DFT results

rev-vdW-DF2//r²SCAN+rVV10 gives the reaction AsH3(g) → AsH2* + H* (dissociative adsorption; AsH2 goes to the Ga atom and H to the As atom) at two bonded surface atoms (bare Ga and bare As) on clean GaAs(110) surface under +3.0% in-plane strain (in-plane supercell area 1.44 nm²) (remark: r2SCAN+rVV10 missed its lab check on barriers) an Ea from the adsorbed state of 1.08 eV, a TS energy vs. separated reactants of 0.57 eV and an Ea,rev of 1.22 eV.